At the DFT-r2SCAN level, KNaLaTaO5 [P4/nmm, #129] shows a Ta 5d orbital occupancy per atom of 2.5, an occupied Ta 5d band center relative to the valence band maximum of -3.02 eV, an O 2p orbital occupancy per atom of 4.9 and an occupied O 2p band center relative to the valence band maximum of -1.72 eV. According to DFT-r2SCAN, Pd4Ag3Te [I4/mmm, #139] has a Te 5p orbital occupancy per atom of 4.0 and an EF-referenced center of mass of the occupied Te 5p partial DOS of -5.01 eV. According to DFT-r2SCAN, Ni4PtSn [P6/mmm, #191] has a Ni 3d orbital occupancy per atom of 8.9, an EF-referenced center of mass of the occupied Ni 3d partial DOS of -1.97 eV, a Pt 5d orbital occupancy per atom of 9.1, an EF-referenced center of mass of the occupied Pt 5d partial DOS of -3.96 eV, a Sn 5s orbital occupancy per atom of 1.4 and an EF-referenced center of mass of the occupied Sn 5s partial DOS of -8.91 eV. At the DFT-r2SCAN level, Cu2Ag2Au3 [Cmmm, #65] shows a Cu 3d orbital occupancy per atom of 9.8, an EF-referenced center of mass of the occupied Cu 3d partial DOS of -2.52 eV, an Ag 4d orbital occupancy per atom of 9.9, an EF-referenced center of mass of the occupied Ag 4d partial DOS of -4.60 eV, an Au 5d orbital occupancy per atom of 9.8 and an EF-referenced center of mass of the occupied Au 5d partial DOS of -4.76 eV. At the DFT-r2SCAN level, Ca3CuZn [C2/m, #12] shows a Cu 3d orbital occupancy per atom of 9.9, an EF-referenced center of mass of the occupied Cu 3d partial DOS of -2.97 eV, a Zn 3d orbital occupancy per atom of 10 and an EF-referenced center of mass of the occupied Zn 3d partial DOS of -7.24 eV. According to DFT-r2SCAN, UCo2Zn20 [Fd-3m, #227] has a U 6d orbital occupancy per atom of 4.6, an EF-referenced center of mass of the occupied U 6d partial DOS of -2.37 eV, a U 5f orbital occupancy per atom of 2.9, an EF-referenced center of mass of the occupied U 5f partial DOS of -0.52 eV, a Co 3d orbital occupancy per atom of 8.3 and an EF-referenced center of mass of the occupied Co 3d partial DOS of -1.70 eV. At the DFT-r2SCAN level, Ni5ZnAl4 [P4/mmm] shows a Ni 3d orbital occupancy per atom of 9.0, an EF-referenced center of mass of the occupied Ni 3d partial DOS of -2.30 eV, a Zn 3d orbital occupancy per atom of 10, an EF-referenced center of mass of the occupied Zn 3d partial DOS of -7.52 eV, an Al 3p orbital occupancy per atom of 2.5 and an EF-referenced center of mass of the occupied Al 3p partial DOS of -4.57 eV. According to r2SCAN+rVV10, Nb6TeSe2 [C2/m, #12] has a Se 4p orbital occupancy per atom of 4.3 and an EF-referenced center of mass of the occupied Se 4p partial DOS of -4.75 eV.